crystal & theory & remark & surface migration energy by the hopping mechanism, easiest direction [eV] \\
\hline
Ge_1 on Al(111) & DFT-PBEsol & the same calculation in r2SCAN+rVV10 missed its lab check on barriers; the saddle is unconfirmed & 0.037 \\